Computed values

Sc8Sb3PTe4 (R-3m)
functional: r2SCAN
calculated band-gap energy (incl. SOC): 0.00 eV

Fe₅IrAl₆ intermetallic (Cmmm)
functional: r2SCAN
calculated band-gap energy (incl. SOC): 0.00 eV

Sc₂GeTe (R3m)
functional: HSE06
calculated band-gap energy (incl. SOC): 0.00 eV

platinum rhodium telluride (PtRh₂Te₂) (Ibam)
functional: HSE06
calculated band-gap energy (incl. SOC): 0.00 eV

Ta₅Nb₂W₅ intermetallic (C2/m)
functional: r2SCAN
calculated band-gap energy (incl. SOC): 0.00 eV

NbW₂Fe₉ intermetallic (R3̄m)
functional: r2SCAN
calculated band-gap energy (incl. SOC): 0.00 eV

CoSbAs (Pmn2₁)
functional: HSE06
calculated band-gap energy (incl. SOC): 0.00 eV

Ag₂SbSeS₂ (Cmc2₁)
functional: HSE06
calculated band-gap energy (incl. SOC): 0.00 eV